Simulation summary

Compound  Space group  Method  Result
Y$_{6}$Ru$_{2}$Ag  Immm, No. 71  DFT-r2SCAN  unscreened plasma energy of free electrons 1.55 eV; least unscreened plasma energy over polarisations 1.28 eV; lowest plasmon 11.31 eV; plasmonic quality −ε1/ε2 at 633 nm 0.06; sunlight absorbed by an opaque piece 42 %; daylight through a 10 nm film 22 %
Mg3Ni4In  P4/mmm  DFT-r2SCAN  mean Bader charge (Mg) 1.57 e; mean Bader charge (Ni) -1.18 e; mean Bader charge (In) -0.01 e
AcTl$_{2}$O  P4/nmm, No. 129  r2SCAN+rVV10  field gradient Vzz (Ac) 3.56 ×10²¹ V/m²; field gradient's asymmetry (Ac) 0.00; field gradient Vzz (O) 0.67 ×10²¹ V/m²; field gradient's asymmetry (O) 0.00; quadrupole coupling size (O) 0.414 MHz; highest NQR line (O) 0.124 MHz
CrFeSi$_{2}$  P2$_{1}$, No. 4  DFT-r2SCAN  electrons per atom (filled shells, Cr 3d) 5.4; band centre from the Fermi level (filled shells, Cr 3d) -2.28 eV; electrons per atom (filled shells, Fe 3d) 7.0; band centre from the Fermi level (filled shells, Fe 3d) -2.32 eV; electrons per atom (filled shells, Si 3p) 2.8; band centre from the Fermi level (filled shells, Si 3p) -4.71 eV